Simulation summary

According to ωB97M-V//ωB97X-D3(BJ), gaseous CrO2Cl2 (name: dichlorodioxochromium) (remark: not checked against measurements; unsure, as CCSD(T) disagrees; the double hybrid and the other functionals disagree) has an AIE (cation rearranges) of 11.20 eV, a VEA of 3.69 eV, an adiabatic electron affinity (AEA) of 4.21 eV and an anion VDE of 4.65 eV.
According to ωB97M-V//ωB97X-D3(BJ), the gas-phase dissociative ionization e⁻ + ZnMe(OiPr) → Zn(OiPr)⁺ + CH3 + 2 e⁻ (remark: not checked against measurements) has a thermodynamic threshold (T = 0 K) of 11.31 eV.
According to PBEsol, the La-Ni-Sn compound LaNi2Sn2 in P4/nmm (crystal structure from r2SCAN) has a specific Sharvin conductance, (001) plane of 0.457 ×10¹⁵ S/m², a specific Sharvin conductance, (100) plane of 0.620 ×10¹⁵ S/m², a specific Sharvin conductance, (110) plane of 0.635 ×10¹⁵ S/m², a specific Sharvin conductance, (101) plane of 0.615 ×10¹⁵ S/m² and a specific Sharvin conductance, (111) plane of 0.626 ×10¹⁵ S/m².
According to r2SCAN, the Pd-Cd compound PdCd in P4/mmm (remark: not checked against measurements) has an electron-phonon interaction constant lambda of 0.141, an electron–phonon transport coupling parameter λtr for current along a of 0.152, a transport electron-phonon coupling strength λtr for current along c of 0.145 and an Allen-Dynes logarithmic average phonon frequency of 11.4 meV.